Calculated properties

| formula | space group | system | functional | result | experimental value |
|---|---|---|---|---|---|
| CoCl2 | P42/nmc | - | r2SCAN+U+rVV10 | density 3.03 g/cc | CoCl2 (R-3m): density 3.356 g/cm³ (given as specific gravity) |
| rhombohedral neodymium gold sulfide NdAuS2 | R-3m, rhombohedral | - | r2SCAN+rVV10 | density 5.80 g/cc; energy relative to the most stable decomposition products 159 meV per atom | - |
| orthorhombic manganese aluminum boride Mn4AlB5 | Cmcm, orthorhombic | - | DFT-r2SCAN | density 5.68 g/cc; energy relative to the most stable decomposition products 47 meV per atom; cohesive energy (E_coh) 5.10 eV/atom; density of states at the Fermi energy 0.31 per eV per atom | - |
| orthorhombic zinc molybdenum oxide ZnMo2O4 | Pmma, orthorhombic | - | r2SCAN+U | density 6.31 g/cc; energy relative to the most stable decomposition products 139 meV per atom | - |
| tetragonal Ba2RhPdB2N2 | P-4m2, tetragonal | - | DFT-r2SCAN | density 6.87 g/cc; cohesive energy (E_coh) 5.30 eV/atom; density of states at the Fermi energy 0.127 per eV per atom | - |
| trigonal Ti4Ta2InC4Sb2 | P3m1, trigonal | spin-paired calculation | DFT-r2SCAN | density 8.44 g/cc; cohesive energy (E_coh) 6.32 eV/atom; density of states at the Fermi energy 0.392 per eV per atom | - |
| monoclinic magnesium manganese titanium nitride Mg3Mn2Ti5N10 | P21/m, monoclinic | - | DFT-r2SCAN | density 4.88 g/cc; energy relative to the most stable decomposition products 7 meV per atom; cohesive energy (E_coh) 5.59 eV/atom; density of states at the Fermi energy 0.22 per eV per atom | - |
| monoclinic scandium vanadium oxide ScVO4 | C2/m, monoclinic | - | r2SCAN+rVV10 | density 3.55 g/cc; energy relative to the most stable decomposition products 95 meV per atom; cohesive energy (E_coh) 6.50 eV/atom | ScVO4 (I41/amd): density 3600 kg/m³ |
| monoclinic ordered Ge0.5Si0.5O2 | C2, monoclinic | - | DFT-r2SCAN | density 3.48 g/cc; energy relative to the most stable decomposition products 35 meV per atom; cohesive energy (E_coh) 5.70 eV/atom | - |
| rhombohedral zirconium aluminum lead carbide Zr4Al3Pb2C5 | R3m, rhombohedral | - | DFT-r2SCAN | density 7.00 g/cc; cohesive energy (E_coh) 6.09 eV/atom; density of states at the Fermi energy 0.407 per eV per atom | - |
| monoclinic NaSb3O8 | P21/c, monoclinic | - | DFT-r2SCAN | density 6.01 g/cc; energy relative to the most stable decomposition products 10 meV per atom; cohesive energy (E_coh) 4.22 eV/atom | - |
| tetragonal yttrium ruthenium silicide Y2Ru3Si3 | P4/nmm, tetragonal | - | DFT-r2SCAN | density 6.70 g/cc; energy relative to the most stable decomposition products 1 meV per atom; cohesive energy (E_coh) 6.08 eV/atom; density of states at the Fermi energy 0.46 per eV per atom | - |
| hexagonal erbium copper oxide ErCuO2 | P63/mmc, hexagonal | - | DFT-r2SCAN | density 7.38 g/cc; energy relative to the most stable decomposition products 25 meV per atom | - |
| tetragonal sodium calcium rhenium oxide NaCaReO5 | P4/nmm, tetragonal | - | DFT-r2SCAN | density 4.29 g/cc; energy relative to the most stable decomposition products 1 meV per atom; cohesive energy (E_coh) 5.43 eV/atom | - |
| NiHf(BO3)2 | R-3 | - | r2SCAN+U | density 6.09 g/cc; energy relative to the most stable decomposition products 0 meV per atom | - |
| PrNiAs2 | P21/m | - | DFT-r2SCAN | density 7.28 g/cc; density of states at the Fermi energy 0.797 per eV per atom | - |
| TiGeO4 | I-4m2 | - | DFT-r2SCAN | density 4.65 g/cc; energy relative to the most stable decomposition products 57 meV per atom; cohesive energy (E_coh) 5.84 eV/atom | - |
| hexagonal Pd3Pt3BBi2 | P-62m, hexagonal | - | DFT-r2SCAN | density 14.77 g/cc; cohesive energy (E_coh) 4.56 eV/atom; density of states at the Fermi energy 0.325 per eV per atom | - |
| rhombohedral cesium yttrium zirconium nitride CsY2Zr2N5 | R-3m, rhombohedral | - | DFT-r2SCAN | density 6.12 g/cc; cohesive energy (E_coh) 6.07 eV/atom | - |
| tetragonal Sc-Ru-In compound Sc4Ru3In | P4/mmm, tetragonal | - | DFT-r2SCAN | density 7.04 g/cc; energy relative to the most stable decomposition products 23 meV per atom; cohesive energy (E_coh) 5.28 eV/atom; density of states at the Fermi energy 0.53 per eV per atom | - |
| rhombohedral lutetium silver scandium sulfide LuAg4Sc3S8 | R3m, rhombohedral | - | DFT-r2SCAN | density 4.86 g/cc; energy relative to the most stable decomposition products 8 meV per atom; cohesive energy (E_coh) 4.65 eV/atom | - |
| Au2SiO3 | C2/c | - | DFT-r2SCAN | density 8.19 g/cc; energy relative to the most stable decomposition products 141 meV per atom; cohesive energy (E_coh) 4.71 eV/atom | - |
| Zr2Ag2Al | P4/mbm | - | DFT-r2SCAN | density 7.13 g/cc; energy relative to the most stable decomposition products 195 meV per atom; cohesive energy (E_coh) 4.22 eV/atom; density of states at the Fermi energy 0.67 per eV per atom | - |
| SrNdAlGeO6 | P21/m | - | DFT-r2SCAN | density 6.56 g/cc; energy relative to the most stable decomposition products 20 meV per atom | - |